Formula	Case	Functional	Remark	Result
amorphous-phase InGaZnO4	Zn atom (bonded to 4 O; 2.23 Å from the defect) at an O vacancy holding one H (charge -1; as H on metal; the missing O was bonded to 2 In, 1 Ga and 1 Zn; nearest metals In at 1.6 Å, In at 2.0 Å, Zn at 2.2 Å, Ga at 3.3 Å and Ga at 3.4 Å)	r²SCAN	such values missed their lab check; a learned potential made the glass; metals trap two of the electrons, and in HSE06 such forms are almost never as stable as charge +1; the sign means little, as η is near 1	electric quadrupole interaction constant C_Q(⁶⁷Zn) 30.4 MHz; quadrupolar asymmetry 0.94
amorphous In-Ga-Zn oxide (In:Ga:Zn = 1:1:2)	Zn atom (bonded to 4 O at 1.93 to 2.11 Å), defect-free, quenched sample 1	r²SCAN	such values missed their lab check; a learned potential made the glass	electric quadrupole interaction constant C_Q(⁶⁷Zn) 31.5 MHz; quadrupolar asymmetry 0.89
In-Ga-Zn oxide (amorphous, 3:1:2 metal atomic ratio)	Zn atom (neighbours O at 1.96, 1.96, 1.98 and 2.08 Å; nearest metal In at 2.88 Å; 2.36 Å from the defect) at interstitial H (charge +1; as a hydroxyl; nearest metals Zn at 2.3 Å, Zn at 2.4 Å, In at 2.6 Å, In at 2.6 Å and In at 2.8 Å)	r²SCAN	such values missed their lab check; a learned potential made the glass	electric quadrupole interaction constant C_Q(⁶⁷Zn) -19.9 MHz; quadrupolar asymmetry 0.69
amorphous gallium zinc oxide with an atomic Ga:Zn ratio of 1:1	Zn atom (bonded to 4 O at 1.91 to 2.02 Å), quenched, defect-free, sample ID 2	r2SCAN with semicore states	such values missed their lab check; a learned potential made the glass	electric quadrupole interaction constant C_Q(⁶⁷Zn) 21.7 MHz
amorphous Ga-Zn oxide (Ga:Zn = 2:1)	Zn atom (bonded to 4 O; 3.11 Å from the defect) at an O vacancy (charge 0; the missing O was bonded to 3 Ga; nearest metals Ga at 1.6 Å, Ga at 1.7 Å, Ga at 2.4 Å, Ga at 2.8 Å and Zn at 3.1 Å)	LAK on r2SCAN geometries	such values missed their lab check; a learned potential made the glass; includes a lasting rearrangement of the glass	electric quadrupole interaction constant C_Q(⁶⁷Zn) -19.9 MHz
In-Ga-Zn oxide (amorphous, 2:1:3 metal atomic ratio)	Zn atom (bonded to 4 O at 1.91 to 2.22 Å), quenched, defect-free, sample ID 2	r²SCAN	such values missed their lab check; a learned potential made the glass	electric quadrupole interaction constant C_Q(⁶⁷Zn) 29.9 MHz; quadrupolar asymmetry 0.72
In-Ga-Zn oxide (amorphous, 1:2:1 metal atomic ratio)	Zn atom (bonded to 4 O at 1.92 to 2.04 Å), quenched, defect-free, sample ID 4	r²SCAN	such values missed their lab check; a learned potential made the glass	electric quadrupole interaction constant C_Q(⁶⁷Zn) 26.8 MHz; quadrupolar asymmetry 0.58
amorphous In-Ga-Zn oxide (In:Ga:Zn = 1:1:4)	Zn atom (bonded to 4 O; to 5 O without the defect; 3.89 Å from the defect) at an O vacancy holding two H (charge 0; as two H on metals; the missing O was bonded to 1 In and 3 Zn; nearest metals Zn at 1.9 Å, Zn at 2.1 Å, Zn at 2.3 Å, In at 2.6 Å and Zn at 3.1 Å)	LAK on r2SCAN geometries	such values missed their lab check; a learned potential made the glass	electric quadrupole interaction constant C_Q(⁶⁷Zn) -13.9 MHz
In-Ga-Zn oxide (amorphous, 2:1:1 metal atomic ratio)	Zn atom (bonded to 4 O; 2.60 Å from the defect) at an O vacancy holding one H (charge +1; as H on metal; the missing O was bonded to 3 In and 1 Zn; nearest metals In at 1.9 Å, In at 2.5 Å, Zn at 2.6 Å, In at 2.7 Å and In at 3.3 Å)	LAK on r2SCAN geometries	such values missed their lab check; a learned potential made the glass; includes a lasting rearrangement of the glass	electric quadrupole interaction constant C_Q(⁶⁷Zn) -28.9 MHz
amorphous indium zinc oxide with an atomic In:Zn ratio of 1:1	Zn atom (bonded to 5 O at 1.95 to 2.16 Å), quenched, defect-free, sample ID 3	r2SCAN with semicore states	such values missed their lab check; a learned potential made the glass	electric quadrupole interaction constant C_Q(⁶⁷Zn) 12.7 MHz
amorphous indium zinc oxide with an atomic In:Zn ratio of 1:3	Zn atom (bonded to 4 O at 1.94 to 2.02 Å), quenched, defect-free, sample ID 3	HSE06 on r2SCAN geometries	such values missed their lab check; a learned potential made the glass	electric quadrupole interaction constant C_Q(⁶⁷Zn) 16.5 MHz
amorphous gallium zinc oxide with an atomic Ga:Zn ratio of 1:2	Zn atom (bonded to 4 O and 1 H; to 4 O without the defect; 1.70 Å from the defect) at interstitial H (charge -1; as H on metal; nearest metals Zn at 1.6 Å, Zn at 1.7 Å, Zn at 2.9 Å, Ga at 3.0 Å and Zn at 3.2 Å)	LAK on r2SCAN geometries	such values missed their lab check; a learned potential made the glass; usually not the lowest form at this charge	electric quadrupole interaction constant C_Q(⁶⁷Zn) 16.0 MHz
In-Ga-Zn oxide (amorphous, 1:3:2 metal atomic ratio)	Zn atom (bonded to 4 O and 1 H; to 4 O without the defect; 1.91 Å from the defect) at interstitial H (charge -1; as H on metal; nearest metals In at 1.7 Å, Zn at 1.9 Å, Ga at 2.3 Å, Ga at 2.9 Å and In at 3.3 Å)	LAK on r2SCAN geometries	such values missed their lab check; a learned potential made the glass; usually not the lowest form at this charge	electric quadrupole interaction constant C_Q(⁶⁷Zn) -22.8 MHz
amorphous indium zinc oxide with an atomic In:Zn ratio of 1:5	Zn atom (bonded to 4 O; 3.63 Å from the defect) at interstitial H (charge -1; as a hydroxyl; nearest metals Zn at 2.4 Å, Zn at 2.5 Å, In at 2.6 Å, Zn at 2.7 Å and In at 2.9 Å)	LAK on r2SCAN geometries	such values missed their lab check; a learned potential made the glass; it may ionize in a larger cell; metals trap two of the electrons, and in HSE06 such forms are almost never as stable as charge +1	electric quadrupole interaction constant C_Q(⁶⁷Zn) -19.6 MHz
amorphous indium zinc oxide with an atomic In:Zn ratio of 2:1	Zn atom (bonded to 4 O; 3.45 Å from the defect) at an O vacancy (charge 0; the missing O was bonded to 2 In and 2 Zn; nearest metals In at 1.7 Å, Zn at 2.2 Å, In at 2.4 Å, Zn at 2.6 Å and Zn at 3.3 Å)	LAK on r2SCAN geometries	such values missed their lab check; a learned potential made the glass	electric quadrupole interaction constant C_Q(⁶⁷Zn) 33.2 MHz
In-Ga-Zn oxide (amorphous, 5:1:6 metal atomic ratio)	Zn atom (bonded to 4 O; 3.87 Å from the defect) at an O vacancy (charge 0; the missing O was bonded to 3 In and 1 Zn; nearest metals In at 1.5 Å, Zn at 1.8 Å, In at 2.3 Å, In at 2.9 Å and Zn at 3.3 Å)	HSE06 on r2SCAN geometries	such values missed their lab check; a learned potential made the glass	electric quadrupole interaction constant C_Q(⁶⁷Zn) -13.1 MHz